Computed values

[detailed balance with unit sticking on optB88-vdW//rev-vdW-DF2] Al(hfac)Cl2 adsorbed on Al/Cu-terminated η2-CuAl(001) (axes b < c < a), hfac: hexafluoroacetylacetonate (remark: the same calculation in rev-vdW-DF2 missed its lab check on binding energies): log10 k_des(200 °C) in s⁻¹ = -17.0, log10 k_des(300 °C) in s⁻¹ = -10.7, log10 k_des(400 °C) in s⁻¹ = -6.4
[detailed balance with unit sticking on rev-vdW-DF2] CH3C(CH2)OH adsorbed on Al-terminated NiAl(100) (remark: this method missed its lab check on binding energies): log10 k_des(200 °C) in s⁻¹ = -6.0, log10 k_des(300 °C) in s⁻¹ = -1.8, log10 k_des(400 °C) in s⁻¹ = 1.1
[detailed balance with unit sticking on r²SCAN+rVV10//rev-vdW-DF2] CH3CH(CH3)CH(CH3)CH3 adsorbed on the Al/Ru-terminated RuAl(110) surface (remark: the same calculation in rev-vdW-DF2 missed its lab check on binding energies; the slab's lower magnetic state isn't used): log10 k_des(200 °C) in s⁻¹ = 7.3, log10 k_des(300 °C) in s⁻¹ = 8.9, log10 k_des(400 °C) in s⁻¹ = 9.9